Calculated properties

- perovskite-phase BaTiO3 with Ca occupying 2 of the Ba sites and Zr occupying 2 of the Ti sites in 8 formula units, one SQS model, zero stress, Cm phase, pseudocubic setting a ≤ b ≤ c, monodomain state at 0 K, mechanically clamped: LDA (remark: the same calculation in r2SCAN+rVV10 missed its lab check; seems to include a switch that may be irreversible; the cell is polar, so this may be a frozen ferroelectric's response) large-signal permittivity along b over ±1 MV/cm 138, b-axis induced polarization at E = 1 MV/cm (stiffer bias polarity) 7.32 μC/cm², energy stored per unit volume in a 1 MV/cm field along the stiffer of the ±b directions 3.14 J/cm³, induced polarization along b at 1 MV/cm for the field polarity with the larger response 16.93 μC/cm², b-axis energy storage density (ESD) at 1 MV/cm in the softer sense 4.71 J/cm³
- perovskite BaTiO3 with 1 Sc for Ti and 1 interstitial H in 8 formula units, lowest arrangement found, stress-free, space group P1, pseudocubic axes a ≤ b ≤ c, single domain at 0 K and fixed strain: r2SCAN+rVV10 with PBEsol's Born charges and ε∞ (remark: this method missed its lab check; seems to include a switch that may be irreversible; the cell is polar, so this may be a frozen ferroelectric's response) effective dielectric constant along the a axis over a ±1 MV/cm field range 97.4, electric-field-induced polarisation at 1 MV/cm along the stiffer of the ±a directions 4.60 μC/cm², energy storage density (ESD) at 1 MV/cm in the stiffer of the ±a directions 2.24 J/cm³, P(1 MV/cm) − P(0) along a in the softer sense 12.46 μC/cm², a-axis stored energy density U at 1 MV/cm for the softer polarity 4.67 J/cm³